Simulation summary

Calculations on ordered CeSi<sub>0.5</sub>Ge<sub>0.5</sub> [Pmn2<sub>1</sub>, orthorhombic] with SevenNet-l3i5 (machine-learned potential) yield an average volume per atom of 24 Å³ per atom.
With PET-OMAD-S (machine-learned potential), we obtain for Hg5SSe4 [I-4m2] (remark: without LO-TO splitting) a highest phonon wavenumber at q = 0 (without LO–TO splitting) of 227 cm-1.